## triclinic AlPO4 [P-1]
r2SCAN+rVV10 results
E_form: -2.86 eV/atom
lab value: AlPO4 (phase not stated): formation enthalpy -1733.8 kJ/mol (single crystal, 298 K)

## orthorhombic CuMnSeI [I212121], transition: Néel
r2SCAN fit to orders, Monte Carlo results
Néel temperature T_N from a fit to the energies of magnetic orderings: 206 K